Crystal, System, Method, Remark, O 1s BE shift (initial state only) vs. mean O BE of the defect-free film [eV], Initial-state chemical shift of the O 1s XPS binding energy from the same atom's defect-free value [eV]
In-Zn-O in the amorphous phase (In:Zn at. ratio 1:5), "O atom (bonded to 2 In and 2 Zn; 3.42 Å from the defect) at an O vacancy (charge 0; the missing O was bonded to 3 In; nearest metals In at 1.8 Å, In at 1.9 Å, In at 2.3 Å, Zn at 3.1 Å and Zn at 3.2 Å)", DFT (r2SCAN), not checked against measurements; a learned potential made the glass; with the core hole its sign may differ, -0.08, 0.02
amorphous InGaZnO4 cooled from the melt at 3 K/ps, "O atom (bonded to 2 In, 1 Ga and 1 Zn; 3.17 Å from the defect) at an O vacancy holding one H (charge -1; as H on metal; the missing O was bonded to 3 In; nearest metals In at 1.6 Å, In at 2.1 Å, In at 2.2 Å, Ga at 2.9 Å and Ga at 3.5 Å)", DFT (r2SCAN), "not checked against measurements; a learned potential made the glass; metals trap two of the electrons, and in HSE06 such forms are almost never as stable as charge +1; without the cell's charged background, about 0.2 eV higher per unit of positive charge; with the core hole its sign may differ", 0.24, 0.02
amorphous In-Ga-Zn oxide (In:Ga:Zn = 4:2:3), "O atom (bonded to 3 In; 3.08 Å from the defect) at interstitial H (charge +1; as a hydroxyl; nearest metals Zn at 2.3 Å, In at 2.6 Å, In at 2.6 Å, Zn at 2.6 Å and In at 3.0 Å)", DFT (r2SCAN), "not checked against measurements; a learned potential made the glass; the structure isn't a minimum in HSE06; includes a lasting rearrangement of the glass; without the cell's charged background, about 0.2 eV higher per unit of positive charge; with the core hole its sign may differ", -0.49, -0.01
amorphous indium gallium zinc oxide with an atomic ratio of In:Ga:Zn = 2:1:2, "O atom (bonded to 3 In and 1 Zn; 3.08 Å from the defect) at an O vacancy (charge +2; the missing O was bonded to 2 In and 1 Zn; nearest metals In at 2.3 Å, In at 2.4 Å, Zn at 2.8 Å, In at 2.8 Å and In at 3.1 Å)", DFT (r2SCAN), "not checked against measurements; a learned potential made the glass; without the cell's charged background, about 0.2 eV higher per unit of positive charge; with the core hole its sign may differ", 0.30, 0.10